Cl at the Σ3 (111) symmetric tilt boundary about [1-10] in bcc Mo (substitutional solute on the Mo site, 5.82 atoms nm⁻²) was studied in r2SCAN meta-GGA (remark: the solute changed the boundary's structure), where its nearest-neighbor Cl-Mo distance (shortest) equals 2.43 Å, its net atomic charge of the Cl solute from Bader analysis equals -0.92 e and its grain boundary expansion relative to the clean boundary, measured along the boundary normal equals -0.06 Å.